We ran HSE06+SOC on free holes in CuBe2GaTe4 (space group I-42m, #121) and found that its 900 K Seebeck coefficient when doped to 1e+18 carriers per cubic centimeter is 594 μV/K, its 900 K Seebeck coefficient when doped to 1e+19 carriers per cubic centimeter is 398 μV/K, its 900 K Seebeck coefficient when doped to 1e+20 carriers per cubic centimeter is 217 μV/K and its 900 K Seebeck coefficient when doped to 1e+21 carriers per cubic centimeter is 87 μV/K.
When free holes in HoMgIn (space group P-62m, #189) is calculated with r²SCAN+SOC (remark: The undoped crystal's own electrons and holes change the coefficient by 10 μV/K or more up to 10²⁰ per cm³ at 300 K, up to 10²¹ at 600 K and up to 10²¹ at 900 K, and the second set's often at heavier doping and lower temperature too. Those values, of which some even have their sign reversed, hang on the overlap, and on giving electrons and holes the same relaxation time. r2SCAN can close a real gap. In the DFT code and without spin-orbit coupling, HSE06 gives these bands no gap), the 900 K Seebeck coefficient when doped to 1e+18 carriers per cubic centimeter is -28 μV/K, the 900 K Seebeck coefficient when doped to 1e+19 carriers per cubic centimeter is -27 μV/K, the 900 K Seebeck coefficient when doped to 1e+20 carriers per cubic centimeter is -24 μV/K and the 900 K Seebeck coefficient when doped to 1e+21 carriers per cubic centimeter is 29 μV/K.
When electron transport in SrNbVO6 (space group P3, #143) is calculated with HSE06+SOC (remark: The electrons are so heavy that they may hop rather than move in bands, which the calculation assumes), the 900 K Seebeck coefficient when doped to 1e+18 carriers per cubic centimeter is -884 μV/K, the 900 K Seebeck coefficient when doped to 1e+19 carriers per cubic centimeter is -686 μV/K, the 900 K Seebeck coefficient when doped to 1e+20 carriers per cubic centimeter is -487 μV/K and the 900 K Seebeck coefficient when doped to 1e+21 carriers per cubic centimeter is -288 μV/K.
We ran HSE06+SOC on electron transport in ZnGeAsP (space group Cc, #9) and found that its 900 K Seebeck coefficient when doped to 1e+18 carriers per cubic centimeter is -673 μV/K, its 900 K Seebeck coefficient when doped to 1e+19 carriers per cubic centimeter is -476 μV/K, its 900 K Seebeck coefficient when doped to 1e+20 carriers per cubic centimeter is -287 μV/K and its 900 K Seebeck coefficient when doped to 1e+21 carriers per cubic centimeter is -130 μV/K.
We ran r²SCAN+SOC on electron transport in Ca3Rh8B6 (space group Fmmm, #69) (remark: The undoped crystal's own electrons and holes change the coefficient by 10 μV/K or more up to 10²¹ per cm³ at 300 K, up to 10²¹ at 600 K and up to 10²¹ at 900 K, and the second set's often at heavier doping and lower temperature too. Those values, of which some even have their sign reversed, hang on the overlap, and on giving electrons and holes the same relaxation time. r2SCAN can close a real gap) and found that its 900 K Seebeck coefficient when doped to 1e+18 carriers per cubic centimeter is -1 μV/K, its 900 K Seebeck coefficient when doped to 1e+19 carriers per cubic centimeter is -1 μV/K, its 900 K Seebeck coefficient when doped to 1e+20 carriers per cubic centimeter is 0 μV/K and its 900 K Seebeck coefficient when doped to 1e+21 carriers per cubic centimeter is 4 μV/K.
When electron transport in Sr2InGaO5 (space group Cmc21, #36) is calculated with HSE06+SOC, the 900 K Seebeck coefficient when doped to 1e+18 carriers per cubic centimeter is -495 μV/K, the 900 K Seebeck coefficient when doped to 1e+19 carriers per cubic centimeter is -299 μV/K and the 900 K Seebeck coefficient when doped to 1e+20 carriers per cubic centimeter is -127 μV/K.
When electron transport in Ba2PN3 (space group P-1, #2) is calculated with HSE06+SOC, the 900 K Seebeck coefficient when doped to 1e+18 carriers per cubic centimeter is -695 μV/K, the 900 K Seebeck coefficient when doped to 1e+19 carriers per cubic centimeter is -497 μV/K, the 900 K Seebeck coefficient when doped to 1e+20 carriers per cubic centimeter is -302 μV/K and the 900 K Seebeck coefficient when doped to 1e+21 carriers per cubic centimeter is -133 μV/K.
When holes in LaInF6 (space group Fm-3m) is calculated with r²SCAN+SOC, the 900 K Seebeck coefficient when doped to 1e+18 carriers per cubic centimeter is 854 μV/K, the 900 K Seebeck coefficient when doped to 1e+19 carriers per cubic centimeter is 656 μV/K, the 900 K Seebeck coefficient when doped to 1e+20 carriers per cubic centimeter is 458 μV/K and the 900 K Seebeck coefficient when doped to 1e+21 carriers per cubic centimeter is 262 μV/K.